Simulation summary

Compound; Space group; Theory; Calculated least direct gap [eV]; Calculated band gap with spin-orbit coupling [eV]
W3TeS5; R3m; HSE06 hybrid DFT; 1.18; 0.70